amorphous Al2O3 with 7.2 OH/nm², acetone adsorbed, 1.11 nm² surface unit cell | r2SCAN+rVV10 (remark: includes a surface proton's move; one patch of a glass that a learned potential made; the slab has a lower form) | change in the cell's dipole moment on adsorption (positive if its positive end points outward): 0.62 e Å | zero-point correction to the adsorption energy: 0.08 eV | harmonic entropy of adsorption (250 °C, 1 bar): -186 J/(mol K)
amorphous TiO2 with 4.1 OH per nm², (ethylcyclopentadienyl)(pyrrolyl)ruthenium adsorbed, 1.46 nm² cell | r2SCAN+rVV10 (remark: one patch of a glass that a learned potential made) | change in the cell's dipole moment on adsorption (positive if its positive end points outward): 0.57 e Å | zero-point correction to the adsorption energy: 0.06 eV | harmonic entropy of adsorption (250 °C, 1 bar): -210 J/(mol K)